Simulation summary

compound & symmetry & system & theory & result \\
\hline
C$_{6}$H$_{4}$INO$_{2}$ & P$\bar{1}$, no. 2 & at p = 1.5 GPa & r2SCAN+D3(BJ)-ATM & conduction-band effective mass 2.89 m_e \\
Al$_{2}$CoSO$_{8}$ & Cmmm, no. 65 & +0.8% (001) biaxial strain & PET-OMat-S (machine-learned potential) & E(ε) − E(0) 1.192 meV atom⁻¹; average in-plane normal stress (+ tensile, − compressive) 2.754 GPa \\
monoclinic SnCuYS3 & P2_1/m & - & GGA-PBEsol & low-frequency dielectric constant 32.3 \\
W$_{5}$Ti$_{4}$ & P$\bar{3}$m1, no. 164 & -2% (10$\bar{1}$0) biaxial strain & HSE03 & calculated band gap 0.00 eV \\